First-principles data

r2SCAN predicts that Ga2Te5 (space group I4/m) (+2.4% uniaxial strain along [001], other dimensions held) has a static dielectric constant of 21.8.